DFT results

Compound  System  Theory  Remark  Result
O-terminated TiN(111) with 1 ML O on the sites of the next N layer and H on 1/3 of the O atoms  reaction O-H* + WCl5 → O-WCl4* + HCl, 0.93 nm² surface unit cell, gas-phase pressure of 10 Pa  transition-state theory on optB88-vdW//r2SCAN+rVV10  r2SCAN+rVV10 missed its lab check on sticking probabilities; a lower path may exist; crowded by its periodic images; includes a surface proton's move; other bonds change too; the adsorbed molecule is an ion  common logarithm of the net per-site reaction rate in s⁻¹ at 150 °C, competition from other reactions ignored 1.0; common logarithm of the net per-site reaction rate in s⁻¹ at 250 °C, competition from other reactions ignored 2.6; common logarithm of the net per-site reaction rate in s⁻¹ at 350 °C, competition from other reactions ignored 2.1; common logarithm of the net per-site reaction rate in s⁻¹ at 450 °C, competition from other reactions ignored 1.7
hydroxylated monoclinic HfO2(-111) slab with a terminal OH density of 2.3 nm⁻² and a bridging OH density of 2.3 nm⁻²  tricarbonyl(trimethylenemethane)ruthenium adsorbed on a full inhibitor layer of (dimethylamino)trimethylsilane (bound by SiMe3(NMe2) + H* → SiC3H9* + C2H7N; 3.1 per nm²), 1.31 nm² surface unit cell, gas-phase pressure of 10 Pa  transition-state theory on HSE06-D3(BJ)//r2SCAN+rVV10  not checked against measurements; with estimated vibrations  log10 θ_eq of the intact molecule at 250 °C, neglecting reactions -10.0
bare ruthenium(0001)  RuO4 adsorbed on a full inhibitor layer of (dimethylamino)dimethyl(octyl)silane (bound by SiMe2(nOct)(NMe2) → SiC12H28N* + ½ H2; 1.9 per nm²), 1.57 nm² supercell  rev-vdW-DF2//r2SCAN+rVV10  not checked against measurements; the adsorbed precursor is ionized, so this holds only at about one per cell; the inhibitors move aside, over an unknown barrier  adsorption energy of the intact molecule, negative when bound -0.91 eV
silicon (100) surface, 2×1 dimer reconstruction, with one chlorine atom on each dimer atom  reaction RuO4 → RuO3* + O* (opening one of the surface's Si-Si bonds, with one of its O inserted into a bond of the surface), 1.18 nm² surface unit cell, gas-phase pressure of 10 Pa  transition-state theory on HSE06-D3(BJ)//r2SCAN+rVV10  r2SCAN+rVV10 missed its lab check on sticking probabilities; a higher saddle may lie on the way; a lower, reacted state exists; a structure isn't fully relaxed; the product isn't quite the equation's  log10(k_−1/s⁻¹) for the reverse step at 250 °C 7.4